Simulation summary

compound & symmetry & functional & plasma energy [eV] & r.m.s. Fermi speed [×10⁵ m/s] & resistivity–mean free path product (ρλ) [×10⁻¹⁶ Ω m²] & ω_p,min [eV] & plasma frequency along the direction where it is highest [eV] & product of resistivity and electron mean free path along the most favourable axis [×10⁻¹⁶ Ω m²] \\
\hline
orthorhombic Rh₅RuTi₆ & Immm & r2SCAN meta-GGA & 3.28 & 2.70 & 13.6 & 3.18 & 3.33 & 13.1 \\